Computed values

formula; symmetry; theory; ΔHf [eV atom⁻¹]
tetragonal Ba2MnO4; I4/mmm; r²SCAN+U; -2.62
Cd2Sn2As3P; C2; r²SCAN+rVV10; -0.18